Calculated properties

At the HSE06 level, the (010) facet of scandium(III) telluride (Sc₂Te₃) (space group C2/m, No. 12) (18.2 Å film) shows a mean distance to the nearest neighbour of 2.866 Å, a distance between the film's outermost nuclei of 16.68 Å and a shortest distance between two atoms of 2.776 Å.

At the HSE06 level, Zr₂ZnN(100) surface (space group Cmcm, No. 63) (6.5 Å film) (remark: doubtful: the cells may differ in a second way, such as a distortion that only some of them made, so their differences needn't come from the stated change) shows a work function of 3.37 eV.

At the PBEsol level, CsTlTeSe₂ (space group C2/m, No. 12) shows a lowest optical phonon at the zone centre (negative if imaginary) of 20.55 cm⁻¹.

At the PBEsol level, Sn substituting for Mg in Mg2LaPt2 (space group P2/m) (1 in 12) shows a substitution energy of -0.18 eV.

At the LDA level, a neutral vacant O site in KPO₂H₂ (space group C2/c, No. 15) (24-atom cell, from the pure elements) (remark: doubtful: it includes the strain energy of another functional's geometry) shows a formation energy of 4.38 eV.

According to PBEsol, Fe₄Pt₃Cu₂ (space group C2/m, No. 12) has a mean distance from Cu to its 12 nearest neighbours of 2.623 Å.

At the BEEF-vdW level, MgPt₂Al₂ (space group Pmmn, No. 59) shows a density of states within about 0.4 eV of the Fermi level of 0.402 states/eV per atom.

According to HSE12+SOC, ZrTiAg (space group I4mm, No. 107) has a calculated band gap of 0.00 eV.

According to r2SCAN, S replacing Te in Sc₄CuTe (space group P2₁/m, No. 11) (1 in 4) has a substitution energy of -0.70 eV.

According to HSEsol, Mo replacing Cu (site 1 of 2) in Cu₃SbSe₄ (space group I4̄2m, No. 121) (16.7% Mo) has a net spin moment of the cell of 1 μB and a largest spin moment on one atom of 1.121 μB.

According to AM05, Sn replacing As in YPt₅As (space group P4/mmm, No. 123) (1 in 4) has a density of states within about 0.4 eV of the Fermi level of 0.232 states/eV per atom.

According to HSE06, Pb₄CdS₅ (space group I4/m, No. 87) has a lattice constant a of 9.269 Å, a lattice constant c of 5.925 Å, a density of 7.187 g/cm³, a mean distance to the nearest neighbour of 2.791 Å and a shortest distance between two atoms of 2.728 Å.

According to HSE06, neutral antisite Mg on the Sn sublattice in Sr₂Mg₆Sn₃ (space group P31m, No. 157) (33-atom cell) has a density of states within about 0.4 eV of the Fermi level of 0.304 states/eV per atom.

At the HSE06 level, monoclinic germanium dioxide(001) surface (9.6 Å film) shows an ionization potential of 8.78 eV.

According to PBEsol+SOC, HfFe₂Ni₃ (space group Imm2, No. 44) has a magnetic moment of 0.91 μB/atom.

At the r2SCAN+D3(BJ)+SOC level, W replacing Ta (14-fold site) in Ta₃Cu₂ (space group I4/mmm, No. 139) (16.7% W) shows a density of states within about 0.4 eV of the Fermi level of 0.495 states/eV per atom.

At the rMS-RPBEl level, PtCu3Zn (space group C2/m) (remark: doubtful: it includes the strain energy of another functional's geometry) shows a formation energy of -0.19 eV/atom.

At the PBEsol level, EuZnSbF (space group P4/nmm, No. 129) shows an elastic constant C13 of 41.24 GPa, an elastic constant C33 of 59.43 GPa, an elastic constant C44 of 19.02 GPa, a largest spin moment on one atom of 6.740 μB, a Poisson's ratio (Hill average) of 0.331 and a longitudinal speed of sound in a polycrystal of 3.325 km/s.

According to r2SCAN, Li₄CuNBr₂ (space group Immm, No. 71) (remark: doubtful) has an electron effective mass of 0.40 m_e.

At the HSE06 level, AuAsTe (space group Pnma, No. 62) shows a density of states within about 0.4 eV of the Fermi level of 0.220 states/eV per atom.

According to r2SCAN, Rh₂PtIn(100) surface (space group I4/mmm, No. 139) (4.0 Å film) has a density of states within about 0.2 eV of the Fermi level of 1.411 states/eV per atom.

At the r2SCAN level, Ba₂Sr₂P₂O (space group I4/mmm, No. 139) shows an elastic constant C33 of 93.24 GPa, an elastic constant C44 of 23.33 GPa, a Poisson's ratio (Hill average) of 0.241, a longitudinal speed of sound in a polycrystal of 4.590 km/s, a transverse speed of sound in a polycrystal of 2.683 km/s and an elastic Debye temperature of 289.7 K.

According to r2SCAN+rVV10, O replacing F in rutile nickel fluoride (space group P4₂/mnm, No. 136) (1 in 16) (remark: doubtful: the run may have ended in a false, metastable or unconverged electronic or spin state) has a calculated gap between filled and empty levels of 0.254 eV.

At the PBEsol level, C replacing O in nickel aluminate (NiAl₂O₄) (space group I4₁/amd, No. 141) (1 in 16) shows a lattice constant a of 5.853 Å, a lattice constant c of 7.707 Å, a mean distance from the doped site to its 4 nearest neighbours of 1.968 Å and a change in volume per atom of 0.478 %.